Computed values

TlBiSeTe [P6̄m2]; B3LYP; computed bandgap 1.56 eV
AgTiGe₂ [P4/nmm], on the lattice of HfAgGe2; HSE03; computed bandgap 0.00 eV
NaBiTa2O6 [Fm-3m]; MACE-MPA-0 (machine-learned potential) (remark: without LO-TO splitting); highest optical phonon frequency at Γ 794 cm-1
Rh₂MnY [P4/mmm]; PBEsol+DMFT; max. long-lived d moment (PM state) 4.026 μ_B; maximum equal-time d-shell moment 4.119 μ_B